Simulation summary

Q: What does EAM (force field) give for the (101) surface of Mo2Ni (I4/mcm) (7.4 Å film)?
A: The surface energy is 2.2 J/m^2.

Task: estimate the r²SCAN result for the (110) surface of CoTi2Se4 (C2/m) (10.0 Å film) (remark: doubtful).
Answer: surface energy 0.6 J/m^2

Q: What does HSEsol give for the (001) surface of Pd3PtGe2 (C2/c) (7.6 Å film) (remark: doubtful: it includes the strain energy of another functional's geometry)?
A: The surface energy is 1.5 J/m^2.

Q: What does optB88-vdW give for Ir₂NiO₆(001) surface (P4₂/mnm) (13.9 Å thick film) (remark: doubtful: it includes the strain energy of another functional's geometry)?
A: The surface energy is 3.0 J/m^2.

Q: What does MACE-MPA-0 (machine-learned potential) give for FePt₄Zn(110) surface (P4/mmm) (3.9 Å thick film)?
A: The surface energy is 1.9 J/m^2.

Task: estimate the LDA result for VRh₈(110) surface (I4/mmm) (11.3 Å thick film) (remark: doubtful: it includes the strain energy of another functional's geometry).
Answer: surface energy 2.9 J/m^2

Task: estimate the r²SCAN result for ZrTa₃Al₂C₂(11-20) surface (P3m1) (4.7 Å thick film).
Answer: surface energy 2.6 J/m^2

Q: What does WC give for CaSc₄Zn₅(101) surface (P4/mmm) (9.9 Å thick film) (remark: doubtful: it includes the strain energy of another functional's geometry)?
A: The surface energy is 1.7 J/m^2.

Task: estimate the r²SCAN+SOC result for RuIr₃(111) surface (Pm-3m) (8.8 Å thick film).
Answer: surface energy 2.6 J/m^2

Task: estimate the r²SCAN result for MgYAlGe₂(11-20) surface (P3m1) (6.4 Å thick film).
Answer: surface energy 1.2 J/m^2

Task: estimate the HISS result for the (001) surface of ScGaO3 (C2/c) (5.3 Å film) (remark: doubtful: it includes the strain energy of another functional's geometry).
Answer: surface energy 1.5 J/m^2

Task: estimate the GGA-PBEsol result for ordered Mg₀.₄Cd₀.₆Se₀.₄Te₀.₆(010) surface (Imm2) (6.7 Å thick film).
Answer: surface energy 0.4 J/m^2

Task: estimate the GGA-PBEsol result for Hf₂NbAg(110) surface (P4/mmm) (7.1 Å thick film).
Answer: surface energy 2.0 J/m^2

Task: estimate the PET-OMat-S (machine-learned potential) result for LaPtPdGa₂(100) surface (P4/nmm) (4.3 Å thick film).
Answer: surface energy 0.9 J/m^2

Task: estimate the PET-OMAD-S (machine-learned potential) result for VW(100) surface (P4/nmm) (9.2 Å thick film).
Answer: surface energy 3.5 J/m^2

Q: What does EAM (force field) give for Ni₃Cu₂Al₅(100) surface (Cmmm) (6.1 Å thick film)?
A: The surface energy is 1.2 J/m^2.

Q: What does GGA-PBEsol give for ordered Ca₂AgIn₀.₅Ga₀.₅(11-20) surface (R-3m) (7.8 Å thick film)?
A: The surface energy is 0.7 J/m^2.

Task: estimate the LDA result for the (001) surface of LaCoC (P21/c) (11.1 Å film).
Answer: surface energy 1.6 J/m^2

Task: estimate the optPBE-vdW result for the (010) surface of Ca3PdNi (P21/m) (8.3 Å film) (remark: doubtful: it includes the strain energy of another functional's geometry).
Answer: surface energy 0.8 J/m^2

Q: What does vdW-DF-C09 give for AgInSe₂(11-20) surface (R3m) (4.3 Å thick film) (remark: doubtful: it includes the strain energy of another functional's geometry)?
A: The surface energy is 0.4 J/m^2.

Q: What does LDA give for Mn₂FeGa(110) surface (Fm-3m) (6.1 Å thick film) (remark: doubtful: it includes the strain energy of another functional's geometry)?
A: The surface energy is 2.4 J/m^2.

Q: What does HSE give for the (111) surface of Co3Ni (Pm-3m) (4.0 Å film) (remark: doubtful: it includes the strain energy of another functional's geometry)?
A: The surface energy is 1.7 J/m^2.

Task: estimate the HSE result for Ti₃Mo₃Ge₂Si(10-10) surface (P-62m) (12.0 Å thick film) (remark: doubtful: it includes the strain energy of another functional's geometry).
Answer: surface energy 2.3 J/m^2

Task: estimate the LDA result for ScAlGe(100) surface (P4/nmm) (3.9 Å thick film) (remark: doubtful: it includes the strain energy of another functional's geometry).
Answer: surface energy 1.5 J/m^2

Q: What does HSE give for BaMg₂O₃(100) surface (Immm) (3.5 Å thick film)?
A: The surface energy is 1.1 J/m^2.

Task: estimate the HSE result for Fr₃As(0001) surface (P6₃/mmc) (22.7 Å thick film) (remark: doubtful: it includes the strain energy of another functional's geometry).
Answer: surface energy 0.1 J/m^2

Q: What does GGA-PBEsol give for ZnIn₄P₄S(11-20) surface (R3m) (6.2 Å thick film)?
A: The surface energy is 0.7 J/m^2.

Q: What does vdW-DF2 give for the (11-20) surface of In3AlN3P (P3m1) (8.9 Å film) (remark: doubtful: it includes the strain energy of another functional's geometry)?
A: The surface energy is 0.4 J/m^2.

Q: What does SevenNet-0 (machine-learned potential) give for ferroelectric orthorhombic ZrO₂(110) surface (3.6 Å thick film)?
A: The surface energy is 1.0 J/m^2.
Experiment gives ZrO2 (amorphous) a mean surface energy of 0.7 J/m² (surface enthalpy, derived from calorimetric data).

Task: estimate the SevenNet-0 (machine-learned potential) result for the (010) surface of Ag2CdGeSeTe3 (Cm) (13.3 Å film).
Answer: surface energy 0.3 J/m^2

Q: What does r²SCAN give for the (0001) surface of Pd2TeSe6 (P-31m) (9.7 Å film)?
A: The surface energy is 0.1 J/m^2.

Task: estimate the GGA-PBEsol result for CaAg₂S₂(11-20) surface (P-3m1) (10.3 Å thick film).
Answer: surface energy 0.7 J/m^2